Calculated properties

| Crystal | Space group | Functional | Volume [Å³/atom] |
|---|---|---|---|
| K4BN2Cl | Pm | r2SCAN | 23.6 |
| Cu2Au4O3 | P4_2/nnm | r2SCAN | 15.9 |
| ZnSnSe2 | Pnma | r2SCAN+rVV10 | 25.2 |
| GaCrGeS5 | P2/c | r2SCAN+rVV10 | 20.7 |
| Ni4RuTa3Te4 | P2/m | r2SCAN+rVV10 | 19.1 |
| LaBiSnS5 | I4/mmm | r2SCAN+rVV10 | 23.6 |
| Cu2SnTaTe5 | C2/c | r2SCAN+rVV10 | 28.9 |
| Al4Si3 | P-4m2 | r2SCAN | 18.0 |
| spinel MnSc2Se4 | - | r2SCAN+rVV10 | 24.2 |
| Fe6CoRh4Ga | P2/m | r2SCAN | 12.9 |
| Hf2TaC2N | P6_3/mmc | r2SCAN | 11.7 |
| LaO2 | Cmcm | r2SCAN | 14.1 |
| AgAs15O40 | C2 | r2SCAN | 12.5 |
| Ca5P3 | Cmcm | r2SCAN+rVV10 | 33.0 |
| Sc5Pt2Bi | C2/c | r2SCAN | 21.5 |
| SrLaCuN2 | I4_1/amd | r2SCAN | 17.8 |